First-principles data

Q: What does rev-vdW-DF2 give for the band of the Mo-Cl stretch of Cl bonded to Mo (mixed with the skeletal bend at Si bonded to four O; skeletal bend at Mo bonded to four Cl and two O; 2 modes per cell) at the reacting site before the step O-H* + O-MoCl4* → (O)2MoCl3* + HCl (earlier: MoCl5 binds at O-H and loses Cl as HCl) on OH-terminated amorphous SiO2 (4.1 OH nm⁻²) (simulation cell of 1.5 nm²) (remark: one small patch, and a learned potential made the glass)?
A: The d_avg of the bonds involved in the stretching mode is 2.248 Å.

Q: What does GGA-PBEsol give for the band of the Ge-H stretch of GeH bonded to Cl and two Si (one mode per cell) at the reacting site before the step Cl* + H* → HCl(g) (with one atom from each of two neighbouring top atoms that aren't dimerised (GeH-Cl and GeH-H); each site atom also has an outer H) on otherwise hydrogen-saturated 2×1 silicon (001) surface (simulation cell of 2.4 nm²)?
A: The d_avg of the bonds involved in the stretching mode is 1.557 Å.